Simulation summary

formula, system, theory, remark, result
glassy Ga₂O₃, "Ga atom (bonded to 4 O at 1.85 to 1.89 Å) (the higher in coupling of 2 such), quenched, defect-free, sample ID 1", r2SCAN with semicore states, "such values missed their lab check; a learned potential made the glass; the sign means little, as η is near 1", ⁷¹Ga quadrupolar coupling constant C_Q 11.4 MHz
glassy InGaZnO₄, "Ga atom (bonded to 5 O; 3.77 Å from the defect) at an O vacancy holding one H (charge +1; as H on metal; the missing O was bonded to 1 In and 3 Zn; nearest metals Zn at 1.9 Å, Zn at 2.0 Å, In at 2.0 Å, Zn at 2.8 Å and Zn at 3.3 Å)", HSE06 on r2SCAN geometries, such values missed their lab check; a learned potential made the glass; includes a lasting rearrangement of the glass, ⁷¹Ga quadrupolar coupling constant C_Q -3.5 MHz
amorphous In-Ga-Zn oxide (In:Ga:Zn = 2:1:1), "Ga atom (bonded to 4 O; 3.40 Å from the defect) at an O vacancy holding one H (charge +1; as H on metal; the missing O was bonded to 2 In and 2 Zn; nearest metals Zn at 1.8 Å, Zn at 2.0 Å, In at 2.3 Å, In at 2.6 Å and Ga at 3.4 Å)", r²SCAN, such values missed their lab check; a learned potential made the glass, ⁷¹Ga quadrupolar coupling constant C_Q -16.2 MHz; EFG tensor asymmetry 0.83
amorphous In-Ga-Zn-O (In:Ga:Zn = 1:4:1), "Ga atom (bonded to 4 O; 3.53 Å from the defect) at an O vacancy holding one H (charge -1; as H on metal; the missing O was bonded to 3 Ga; nearest metals Ga at 1.8 Å, Ga at 2.2 Å, Ga at 2.4 Å, Ga at 2.8 Å and Zn at 3.2 Å)", HSE06 on r2SCAN geometries, "such values missed their lab check; a learned potential made the glass; it may ionize in a larger cell; metals trap two of the electrons, and in HSE06 such forms are almost never as stable as charge +1", ⁷¹Ga quadrupolar coupling constant C_Q 21.1 MHz